## reaction cyclo[C(CCH)CCHCHCHCH]* → cyclo[C(C)CCHCHCHCH]* + CH* on Mo(110) precovered with 10.7 O per nm², slab cell with a surface area of 1.12 nm²
harmonic transition-state theory on r2SCAN+rVV10//rev-vdW-DF2 results
remark: the same calculation in rev-vdW-DF2 missed its lab check on clean surfaces' barriers; the layer rearranges into a higher form than its reference, and a lower one may exist; the layer has a lower arrangement that the search missed; the barrier may be too high, as the path starts above the reactants' lowest state
log10(k_f/s⁻¹) at 200 °C: -2.4
log10(k_f/s⁻¹) at 300 °C: 0.2
log10(k_f/s⁻¹) at 400 °C: 2.1

## isolated neutral He–La diatomic system, for the lowest-energy unrestricted determinant found
scalar-relativistic r2SCAN results
expectation value of S² at a separation of 0.1 Å: 1.78
expectation value of S² at a separation of 0.125 Å: 1.27
expectation value of S² at a separation of 0.15 Å: 3.75
expectation value of S² at a separation of 0.2 Å: 3.75
expectation value of S² at a separation of 0.25 Å: 3.75
expectation value of S² at a separation of 0.3 Å: 3.75

## a-In–Ga–Zn–O with cation ratio In:Ga:Zn = 5:1:6, Zn atom (bonded to 4 O; 2.56 Å from the defect) at an O vacancy (charge +2; the missing O was bonded to 2 In and 2 Zn; nearest metals In at 2.5 Å, Zn at 2.6 Å, Zn at 2.6 Å, Zn at 2.6 Å and In at 2.7 Å)
HSE06 on r2SCAN geometries results
remark: such values missed their lab check; a learned potential made the glass
nuclear quadrupole coupling constant C_Q of ⁶⁷Zn: 14.1 MHz

## Au on Mo's site in free-standing monolayer 2H-MoTe2
rev-vdW-DF2 results
remark: such values missed their lab check
trap level E_t − E_v (0/-): 0.85 eV
trap depth E_c − E_t (0/-): 0.25 eV
Fermi-level position of the 0/-1 charge-state transition, with the vacuum level as zero: -4.23 eV
trap level E_t − E_v (-/2-): 1.36 eV
trap depth E_c − E_t (-/2-): -0.25 eV
Fermi-level position of the -1/-2 charge-state transition, with the vacuum level as zero: -3.72 eV

## a Ga dangling bond (backed by two As and one O) near the interface of Al2O3 on cation-terminated In0.5Ga0.5As(001), 0.5 Å into the In0.5Ga0.5As from interface 2, the lower cation-terminated (001) face of In0.5Ga0.5As against Al2O3, total charge 0, reaction: Ga-H → bare Ga + H in a nearby bond
HISS results
remark: one path at one site in one model; the bonds that change differ from those named; the products have a lower arrangement; not checked against measurements
reverse activation energy: 0.41 eV
energy change of the reaction (products minus reactants): 0.98 eV

## amorphous gallium-zinc oxide (1:2 Ga:Zn), Zn atom (bonded to 4 O and 1 H; to 5 O without the defect; 1.85 Å from the defect) at an O vacancy holding one H (charge +1; as H on metal; the missing O was bonded to 2 Ga and 1 Zn; nearest metals Ga at 1.8 Å, Zn at 1.9 Å, Zn at 2.5 Å, Ga at 3.2 Å and Zn at 3.6 Å)
HSE06 on r2SCAN geometries results
remark: such values missed their lab check; a learned potential made the glass; includes a lasting rearrangement of the glass; the sign means little, as η is near 1
nuclear quadrupole coupling constant C_Q of ⁶⁷Zn: -23.1 MHz

## bare (111) face of copper, reaction RuO4 → RuO3* + O* at a full inhibitor layer of HCOOH (bound by HCOOH → CHO2* + ½ H2; 6.7 per nm²), less one molecule per cell,, in-plane cell area 1.48 nm²
r2SCAN+rVV10 results
remark: not checked against measurements; the inhibitors move aside, over an unknown barrier
energy of the adsorbed products relative to the separated reactants: -2.84 eV

## gaseous RhBr3, name: rhodium tribromide
ωB97X-D3(BJ) results
remark: a ground state's spin is unsure
E_ZPE: 0.072 eV

## InGaZnO4 in the amorphous phase, O atom (neighbours Zn at 1.94 Å (which has 4 O), In at 2.07 Å (6 O), In at 2.18 Å (6 O), In at 2.34 Å (6 O); 3.59 Å from the defect) at an O vacancy (charge +2; the missing O was bonded to 2 Ga and 1 Zn; nearest metals Zn at 1.9 Å, Ga at 2.1 Å, Ga at 2.7 Å, In at 3.6 Å and Ga at 3.8 Å)
r2SCAN with a full core hole results
remark: such values missed their lab check; a learned potential made the glass; includes a lasting rearrangement of the glass
O K-edge XAS onset shift vs. the same atom in the defect-free structure: -0.34 eV
defect-induced shift of the same atom's O K-edge absorption centroid: 0.53 eV

## AlMe2(OiPr) adsorbed on α-cristobalite SiO2(101) with 2.4 OSiMe3 and 2.4 OH per nm², undissociated, 0.61 molecules/nm²
rev-vdW-DF2//r2SCAN+rVV10 results
remark: not checked against measurements; distant slab atoms move, so it may depend on the cell's size; one of several forms of this termination; counts from the monomer, though the vapour can be largely dimers
adsorption energy (negative if bound): -0.86 eV

## isolated slab with 12 metal-atom layers built from bulk ferroelectric Pca21 HfO2 in the (011) orientation, bulk polarization along c, pristine surfaces
LDA on r2SCAN+rVV10 geometries results
remark: not checked against measurements
energy of the parent bulk crystal relative to the bulk monoclinic (P21/c) phase: 48.6 meV per cation

## the reaction ScCl* + H* → Sc* + HCl* on Sc/Si-terminated ScSi(010) (axes c < a < b)
harmonic transition-state theory on rev-vdW-DF2 results
remark: this method missed its lab check on barriers; the program warned about an electronic state; freeing the products takes more than this barrier; probably too high; only an estimate, as no saddle converged; a reactant or product has no intact minimum
log10 k_fwd (s⁻¹ per site, unit coverages) at 200 °C: -17.0
log10 k_fwd (s⁻¹ per site, unit coverages) at 300 °C: -11.5
log10 k_fwd (s⁻¹ per site, unit coverages) at 400 °C: -7.6

## a-In–Ga–Zn–O with cation ratio In:Ga:Zn = 2:3:1, In atom (neighbours O at 2.08, 2.11, 2.18, 2.18 and 2.49 Å; nearest metal Ga at 3.20 Å; 5.49 Å from the defect) at an O vacancy (charge +1; the missing O was bonded to 1 In and 2 Ga; nearest metals Ga at 1.8 Å, In at 2.1 Å, Ga at 2.6 Å, Ga at 3.4 Å and Ga at 3.7 Å)
LAK on r2SCAN geometries results
remark: not checked against measurements; a learned potential made the glass; the isotropic part lacks core polarization; this form is never the stable one in HSE06
isotropic hyperfine interaction with the indium-115 nucleus: 43.3 MHz
¹¹⁵In hyperfine coupling tensor principal component (smallest in magnitude): 42.6 MHz
¹¹⁵In hyperfine coupling tensor principal component (intermediate in magnitude): 42.7 MHz
principal value of A(¹¹⁵In) with the largest magnitude: 44.5 MHz

## stepped Rh(211) with one top-plane Rh atom replaced by S
rev-vdW-DF2 results
remark: this method missed its lab check on pure metals; reference state: run without spin, though it may be magnetic
ΔE_seg (this site minus the equivalent site at 4.5 Å depth): -3.01 eV

## gas-phase reaction In(OiPr)3 → In(OiPr)2 + OiPr
PBE0-D3(BJ) results
reactant In-O distance to the leaving group: 1.983 angstrom
total Wiberg-Mayer bond order to the leaving ligand: 0.78
compliance-based force constant of the bond that breaks: 283 N/m
q_Bader(leaving ligand) in the reactant: -0.60 e
bond snapping energy (electronic, unrelaxed fragments): 305 kJ mol⁻¹

## hexagonal GaN, Ba-on-Ga substitution (Ba_Ga), defect charge -1, conc. 1E20 cm-3, w/o free-carrier scattering, directional avg.
r2SCAN + T-matrix and Boltzmann transport results
remark: this method missed its lab check on dopants that give free carriers; the defect's scattering is probably a little low
lattice thermal conductivity at room temperature with a boundary scattering length of 20 nm: 15.4 W/(m·K)
lattice thermal conductivity at room temperature with a boundary scattering length of 100 nm: 31.2 W/(m·K)
lattice thermal conductivity at room temperature with a boundary scattering length of 1000 nm: 49.5 W/(m·K)

## Al silicate Al-O bond cleavage by NH3 (Al(OH)2(H2O)-OSi(OH)3 cluster, water as solvent), 3 extra explicit H2O, [etchant] = 1 M, incoming ligand coordinates to the metal first
B3LYP-D4/C-PCM results
remark: this method missed its lab check; the metal has fewer neighbors than in many solids, so may react far more easily than its film; the metal may hold too few waters; ωB97M-V's barriers on metals are below measured ones; forms with a further bridge, which can be much lower, were left out
free energy rise between the two structures that determine the ωB97M-V barrier (25 °C): 66.1 kJ mol⁻¹

## tetragonal (P42/nmc) Hf0.5Zr0.5O2 with La on 6.25% of the cation sites, Ge on 3.12% of the cation sites and compensating vacancies on 1.56% of the O sites, stress-free, one quasi-random Zr15Hf14La2GeO63 cell
r2SCAN+rVV10 results
remark: this method missed its lab check
energy difference from the polar Pca2_1 phase, E − E(Pca2_1): -16.7 meV per formula unit

## 180° domain wall on the (31-40) plane in wurtzite CdSe, kinked IDB*, kink spacing 3½ cells, migrating by kink motion, +3% biaxial strain perpendicular to the polar axis
r2SCAN+rVV10 results
remark: not checked against measurements
σ_DW: 89.1 mJ/m²
energy barrier for domain-wall motion by one step, per unit area: 33.1 mJ/m²
field for barrierless sideways motion of the domain wall as a whole at T = 0 K: 15 MV/cm
domain-to-domain polarization change, ΔP: 88.8 μC/cm2

## HF adsorbed on bare TiC(100), coverage 0.82 per nm², intact
RPBE results
remark: the same calculation in r2SCAN+rVV10 missed its lab check; at best metastable, as a reacted form is lower in r2SCAN+rVV10
adsorption energy (negative if bound): -0.25 eV

## O⁺ fragment ion production via e⁻ + AsOCl3 → AsCl3 + O⁺ + 2e⁻ in the gas phase
PBE0-D3(BJ)//ωB97X-D3(BJ) results
remark: not checked against measurements
minimum energy thermochemically required for the reaction at 0 K: 16.71 eV

## Si-terminated bare CoSi2(111) surface (outermost trilayer Si-Co-Si), surface Si atom (bonded to 3 Co and 3 Si, and to C of the adsorbate; 0.6 Å above the adsorbate-free surface's top heavy atom) beside intact adsorbed acetone, adsorbate coverage of 0.91 per nm²
RPBE ΔSCF on r2SCAN+rVV10 geometries results
remark: its lab check passed, but had no case like this; a bond of the surface opens
Si 2p3/2 binding energy (referenced to the Fermi level, calibrated to one measured line): 99.40 eV
binding energy offset of the silicon 2p3/2 photoemission peak from the substrate's own peak: -0.09 eV

## surface reaction AlH(CH3)2I_ads → AlH(CH3)I_ads + CH3_ads on Al3Ti(110), Al termination
harmonic transition-state theory on optB88-vdW//rev-vdW-DF2 results
remark: the same calculation in rev-vdW-DF2 missed its lab check on barriers; only an estimate, as no saddle converged
log10 of the reverse rate constant in s⁻¹ at 300 °C, per site at unit coverages: 9.3

## Si30C10O55H30 model of organosilicate glass (SiCOH) with a methyl-to-silicon ratio of 1:3, one Cl2 molecule, bottleneck geometry for a single cell: centre to nearest atom of the empty glass 0.96 Å, shortest guest–glass separation Cl···H 2.58 Å
PBE0-D3(BJ) on r2SCAN+rVV10 geometries results
remark: not checked against measurements; the glass is a bond-switching model; a lower path may be missing
permeation activation energy E_P (maximum along the most favorable pathway through the glass, measured from the free gas): 0.46 eV
migration energy E_m (deepest site to the peak of the lowest-barrier path across the glass): 1.03 eV